First-principles data

According to PET-MAD-S 1.6 (machine-learned potential), LiBaSr3B3N6 (space group R-3m) has a volume of 15.2 Å³/atom.
According to GGA-PBEsol, ZrTiPd2Si4 (space group Pm) has a volume of 15.2 Å³/atom.
At the PET-OMat-S (machine-learned potential) level, Ba<sub>2</sub>Ge<sub>2</sub>AsP<sub>3</sub> (space group C2, No. 5) (ε_[001] = -0.8%, uniaxial) shows a volume of 27.1 Å³/atom.
According to r²SCAN, Pd<sub>2</sub>NiLa<sub>3</sub>Mg<sub>3</sub> (space group P-62m, No. 189) (+2% (10-10) biaxial strain) has a volume of 23.9 Å³/atom.